Task: estimate the HSE result for a H interstitial paired with a missing C atom (H_i–V_C) in 4H-SiC (4H polytype, charge 0, spin 1/2, on the quasi-cubic site of C, about Cs symmetry, nucleus: Si with 4 C at 1.87 to 1.90 Å, 3.02 Å from the atom with the most spin, mean of 2 alike).
Answer: net spin on the atom (in its Voronoi cell) 0.012 electrons, net s spin on the atom (in its PAW sphere) 0.002 electrons, net p spin on the atom (in its PAW sphere) 0.004 electrons and net d spin on the atom (in its PAW sphere) 0.003 electrons

Task: estimate the HSE06 on r2SCAN geometries result for a Zn atom (bonded to 4 O; 3.54 Å from the defect) at an O vacancy holding one H (charge +1; as H on metal; the missing O was bonded to 2 In, 1 Ga and 1 Zn; nearest metals Zn at 2.0 Å, In at 2.1 Å, Ga at 2.3 Å, In at 2.5 Å and Zn at 3.2 Å) in amorphous In-Ga-Zn-O (In:Ga:Zn = 3:1:2) (remark: such values missed their lab check; a learned potential made the glass).
Answer: quadrupole coupling C_Q of ⁶⁷Zn 25.0 MHz

Task: estimate the ωB97M-V/SMD//B3LYP-D4 result for the oxidation of the Ge–Si bond in Ge(SiH3)(OH)2-SiH3 (a cluster model of SiGe) by aqueous H2O2 in the presence of HF (microsolvated by 3 additional waters, 1 M etchant with its components preassociated, oxidation via a stepwise route) (remark: this method missed its lab check; no saddle was found, so a constrained structure stands in for it).
Answer: Gibbs energy of the fourth transition state relative to the separated reactants (Si-O forms, 25 °C) 15.4 kJ/mol

Q: What does DD-PBE0 give for interstitial O in amorphous In-Zn-O with an In/Zn atomic ratio of 1/3 (at a site where it rests at charge 0 as a peroxide ion, with O bonded to Zn at 2.00 Å, Zn at 2.08 Å, Zn at 2.22 Å, and O bonded to Zn at 2.04 Å, In at 2.13 Å, Zn at 2.13 Å, Fermi level at the conduction band minimum, against ½O2) (remark: a learned potential made the glass; not checked against measurements, and a related check on crystals missed; one site in one model)?
A: The formation energy (charge 0) is 1.00 eV and the formation energy (charge -2) is -0.76 eV.

Task: estimate the LDA result for polar orthorhombic (Pca21) Hf0.5Zr0.5O2 with Ti on 6.25% of the cation sites ((111) thin film, +1% epitaxial strain, one Hf15Zr15Ti2O64 SQS supercell, lowest unconstrained path found for ferroelectric switching of 32 f.u.) (remark: not checked against measurements).
Answer: switching barrier 45.2 meV per formula unit

Q: What does PBEsol ΔSCF on r2SCAN+rVV10 geometries give for an N atom (bonded to 2 H, and to 2 Ru of the surface) of intact adsorbed NH2 on Ru(0001)-(1×1)-H with H in all fcc hollows (0.99 nm⁻² coverage) (remark: at best metastable, as a reacted form is lower; a bond of the surface opens)?
A: The core-level N 1s binding energy (from the Fermi level, calibrated to one measured line) is 398.29 eV.

Q: What does LAK on r2SCAN geometries give for an O atom (of a hydroxyl; neighbours Zn at 2.00 Å (which has 3 O), Zn at 2.04 Å (5 O); H at 0.968 Å; 0.97 Å from the defect) at interstitial H (charge -1; as a hydroxyl; nearest metals Zn at 2.5 Å, Zn at 2.5 Å, Zn at 3.2 Å, Ga at 3.6 Å and In at 3.6 Å) in InGaZnO4 (amorphous, low density, 4.75 g/cm³) (remark: such values missed their lab check; a learned potential made the glass; metals trap two of the electrons, and in HSE06 such forms are almost never as stable as charge +1)?
A: The quadrupole coupling C_Q of ¹⁷O is -7.13 MHz and the field-gradient asymmetry η is 0.31.

Task: estimate the RPBE result for the Mo adatom on Mo/Si-terminated A15 Mo3Si(100) (bulk-terminated, minimum-surface-energy termination) (remark: not checked against measurements).
Answer: effective formation energy (against the bulk, stoichiometric crystal at 300 °C) 1.28 eV

Q: What does PBEsol on HSE06 geometries give for an O self-interstitial (O_i) in alpha-quartz SiO2 (charge +1, spin 1/2, about C1 symmetry, nucleus: O with 2 Si at 1.58 to 1.64 Å, 3.59 Å from the atom with the most spin)?
A: The isotropic ¹⁷O hyperfine coupling a is -0.41 MHz, the axial ¹⁷O hyperfine coupling b (A∥ = a + 2b) is -6.61 MHz, the quadrupole coupling eQVzz/h of ¹⁷O is -4.88 MHz and the net spin on the atom (in its Voronoi cell) is 0.037 electrons.

Task: estimate the PBEsol (partly with r2SCAN force constants) + T-matrix and Boltzmann transport result for As on O's site in wurtzite ZnO (P63mc) (charge -1, no free-carrier scattering, 1e20 defects/cm³, averaged over directions) (remark: the same calculation in r2SCAN missed its lab check on dopants that give free carriers; the defect's scattering is probably a little low).
Answer: lattice thermal conductivity at 300 K (with only the defect's force-constant change) 29.8 W/(m K)

Task: estimate the r2SCAN+rVV10 result for a free-standing (110) film of 6 cation layers cut from tetragonal (P42/nmc) Hf0.5Zr0.5O2 (indexed on a 3.6 × 3.6 × 5.2 Å cell, Hf and Zr in alternate planes, with 1 HCl taken up on each face per 26 Å² cell) (remark: not checked against measurements; it may have no barrier to the lower form; sensitive to the arrangement of H; only metastable; the k-mesh can miss a band edge).
Answer: electron affinity (from the bulk band edge, mean of both faces) 2.96 eV

Task: estimate the r2SCAN+rVV10//rev-vdW-DF2 result for the reaction CCHCHCHO* + O* → CCHCCHO* + OH* on Mo(321) (remark: the same calculation in rev-vdW-DF2 missed its lab check).
Answer: activation barrier from the separately adsorbed reactants 1.82 eV

Task: estimate the HISS result for interstitial O in amorphous In-Ga oxide (In:Ga = 3:1) (at a site where it rests at charge 0 as a peroxide ion, with O bonded to In at 2.12 Å, In at 2.24 Å, and O bonded to In at 2.20 Å, In at 2.28 Å, Fermi level at the conduction band minimum, against ½O2) (remark: a learned potential made the glass; not checked against measurements, and a related check on crystals missed; a single hole may be bound too weakly; one site in one model).
Answer: formation energy (charge -1) 0.45 eV

Q: What does PBEsol ΔSCF on r2SCAN+rVV10 geometries give for a surface Ru atom (bonded to 6 Al and 4 Ru, and to Cl of the adsorbate; 0.1 Å above the adsorbate-free surface's top heavy atom; one of 2 alike) beside reacted SiH3Cl (split into SiH (on Ru), 2 × H (on Ru) and Cl (on Al and Ru)) on pristine RuAl(110) (1.00 nm⁻² coverage) (remark: its lab check passed, but had no case like this; other products may be lower)?
A: The core-level Ru 3d5/2 binding-energy shift (relative to the substrate's own line) is 0.01 eV.

Q: What does PBEsol on HSE06 geometries give for O on N's site in Si2N2O (Cmc21) (charge -2, spin 1/2, about C1 symmetry, nucleus: O with 2 Si at 1.60 to 1.66 Å, 1.66 Å from the atom with the most spin) (remark: this charge is never the stable one)?
A: The isotropic ¹⁷O hyperfine coupling a is -27.3 MHz, the axial ¹⁷O hyperfine coupling b (A∥ = a + 2b) is -3.91 MHz, the quadrupole coupling eQVzz/h of ¹⁷O is -4.65 MHz and the net spin on the atom (in its Voronoi cell) is 0.034 electrons.

Task: estimate the r2SCAN-D4//ωB97X-D3(BJ) result for the gas-phase reaction between HfF4 and CH3 yielding HfF3 and CH3F by abstraction (remark: the same calculation in ωB97M-V missed its lab check on activation energies; the saddle lies below the separated products; strong spin-orbit coupling is left out).
Answer: activation enthalpy at 298 K (from separated reactants, doublet path) 190.5 kJ/mol

Task: estimate the r²SCAN result for V_O near the a-Al2O3/a-InGaZn4O7 interface (0.2 Å into the amorphous InGaZn4O7 from interface 2, total charge +2, reaction: H in the O vacancy + H on a nearby anion → the vacancy + H2) (remark: one path at one site in one model; only H's modes are counted; not checked against measurements).
Answer: zero-point correction to the forward barrier (with hydrogen) -0.111 eV, zero-point correction to the forward barrier (with deuterium) -0.079 eV, zero-point correction to the reverse barrier (with hydrogen) 0.002 eV, zero-point correction to the reverse barrier (with deuterium) 0.001 eV, zero-point correction to the reaction energy (with hydrogen) -0.113 eV and zero-point correction to the reaction energy (with deuterium) -0.080 eV

Q: What does RPBE//r2SCAN+rVV10 give for the reaction O-H* + MoO2Cl2 → O-MoO2Cl* + HCl (first ligand exchange) on Si0.5Ge0.5(100), with OH on each dimer's Si and H on its Ge, on alternate sides of the row (lateral cell area of 1.22 nm²) (remark: not checked against measurements; one random arrangement of the alloy)?
A: The adsorption energy before reaction (negative if bound) is 0.22 eV, the reaction energy (from the separated reactants to the separated products) is 0.07 eV, the reaction energy (from the separated reactants to the adsorbed products, before desorption) is 0.01 eV and the desorption energy of the gaseous product is 0.06 eV.

Task: estimate the r2SCAN+rVV10 result for the reaction C2H5* → C2H5(g) (desorption of a radical) at a surface N adatom on GaN(0001)-(2×2) with N_ad atoms on an otherwise H-covered surface (neighbouring Ga site occupied by H, cell area 1.05 nm²) (remark: not checked against measurements).
Answer: desorption energy 3.73 eV

Q: What does rev-vdW-DF2 on r2SCAN+rVV10 geometries give for the reaction Si-O + H2O → Si-OH + H-O of one molecule with one Si-O bond in organosilicate glass (SiCOH) with CH2 as a quarter of its bridges (modelled as Si32C16O48H32) (at one 1.62 Å bond picked for a low product, with the attacked Si bonded to 4 O, and the leaving O to 2 Si at an angle of 162° to the bond) (remark: the same calculation in r2SCAN+rVV10 missed its lab check on reaction energies; the glass is a bond-switching model)?
A: The reaction energy (from the free gas and the empty glass, negative if favourable) is -0.42 eV.

Q: What does PBEsol on r2SCAN geometries give for an intrinsic (111) stacking fault in compositionally disordered zinc-blende Al0.5In0.5As (no segregation) (remark: the same calculation in r2SCAN missed its lab check)?
A: The fault energy is 22.4 mJ/m².

Q: What does harmonic transition-state theory on RPBE//rev-vdW-DF2 give for the dissociation of adsorbed SiCl3 into adsorbed SiCl2 and Cl on Rh(111)?
A: The log10 of the forward rate constant in s⁻¹ (200 °C) is 10.8, the log10 of the forward rate constant in s⁻¹ (300 °C) is 11.1, the log10 of the forward rate constant in s⁻¹ (400 °C) is 11.2 and the log10 of the backward rate constant in s⁻¹ (300 °C, per site at unit coverages) is 6.0.

Task: estimate the ωB97X-D3(BJ) result for gaseous Ir(PF3)2⁻ (singlet, anion of: bis(trifluorophosphine)iridium).
Answer: Hirshfeld charge on the Ir atom -0.36 e and Hirshfeld charge on each trifluorophosphine ligand -0.32 e

Q: What does r2SCAN-D4//ωB97X-D3(BJ) give for the gas-phase dissociative ionization e⁻ + Mo(NtBu)2Br → Mo(NtBu)2 + Br⁺ + 2 e⁻ (remark: not checked against measurements; a ground state's spin is unsure)?
A: The thermochemical threshold energy at 0 K is 16.05 eV.

Task: estimate the a mean-field microkinetic model on rev-vdW-DF2 (worse than guessing on published processes) result for the Ir-on-Ir(111) thermal ALD recipe with the pulse order Ir(C5H4C2H5)(CO)2 → H2 (doses: 10 Pa for 2 s then 100 Pa for 10 s, with 5 s purges) (remark: this model missed its lab check; the precursor already loosens a ligand as it lands; the model has no sink for the precursor's carbon, so any that stays limits growth; by-products leave only because the model's crowding weakens their binding; self-limited growth, with solid C favoured).
Answer: net Ir growth per cycle (200 °C) 0.34 atoms/nm², net Ir growth per cycle (300 °C) 1.7 atoms/nm² and net Ir growth per cycle (400 °C) 23 atoms/nm²

Q: What does B2GP-PLYP-D3(BJ)//ωB97X-D3(BJ) give for e + BH2(OH) → OH + BH2+ + 2e (dissociative ionization, gas phase) (remark: not checked against measurements)?
A: The thermochemical threshold energy at 0 K is 14.62 eV.

Task: estimate the rev-vdW-DF2 result for Co(CH3C(O)CHC(CH2)O)(acac) adsorbed on Al/Co-terminated CoAl(110) (acac: acetylacetonate) (remark: the program warned about an electronic state).
Answer: shortest bond from adsorbate Co to surface Co 2.52 Å, shortest bond from adsorbate Co to surface Al 2.82 Å, shortest bond from adsorbate C to surface Co 2.06 Å, shortest bond from adsorbate C to surface Al 2.45 Å, shortest bond from adsorbate O to surface Al 1.88 Å and longest C-C bond length within the adsorbate 1.51 Å

Q: What does ωB97M-V/SMD//B3LYP-D4 give for the reaction of CH3C(O)OOH with GeH2F(GeH3) in water to give CH3COOH and GeHF(OH)(GeH3) (undissociated solutes at 1 mol L⁻¹ in pure water, no explicit solvent molecules) (remark: checked against only a few measurements)?
A: The Gibbs energy of reaction at 25 °C is -379.2 kJ/mol and the electronic energy of reaction is -389.6 kJ/mol.

Task: estimate the rev-vdW-DF2 result for SiHOC(CH3)(CHC(CH3)(O)) adsorbed on Si-terminated IrSi(011) (axes b < a < c) (remark: this method missed its lab check).
Answer: formation energy (against CH4(g), H2O(g), SiH4(g) and H2(g)) 1.72 eV

Task: estimate the scalar-relativistic PBE0 result for a pair of neutral Cl and W atoms in vacuum (lowest-lying state found, measured from the free-atom dissociation limit) (remark: not checked against measurements).
Answer: interaction energy (0.3 Å apart) 7334.7 eV, interaction energy (0.35 Å apart) 4901.5 eV, interaction energy (0.4 Å apart) 3390.5 eV, interaction energy (0.45 Å apart) 2386.7 eV, interaction energy (0.5 Å apart) 1710.4 eV and interaction energy (0.6 Å apart) 938.7 eV

Q: What does r2SCAN+rVV10 give for w-GaN with 12.5% Zr and 4.17% compensating vacancies on the cation sublattice (unstressed, disorder represented by a single Ga40Zr6N48 quasirandom cell)?
A: The mean Born effective charge of Ga (perpendicular to c) is 2.69 e, the mean Born effective charge of Ga (along c) is 2.81 e, the mean Born effective charge of Zr (perpendicular to c) is 3.89 e, the mean Born effective charge of Zr (along c) is 4.39 e, the mean Born effective charge of N (perpendicular to c) is -2.73 e and the mean Born effective charge of N (along c) is -2.89 e.

Q: What does r2SCAN ΔSCF on HSE06 geometries give for an O atom (bonded to 1 Hf at 1.93 Å and 1 In at 2.02 Å with an angle of 128°; at the interface) in a stack of HfO2 on the In-terminated InAs(001) surface (remark: atoms' shifts narrowly missed their lab check; one small model of the interface)?
A: The core-level O 1s binding-energy shift (relative to the mean line inside the amorphous HfO2) is -1.44 eV.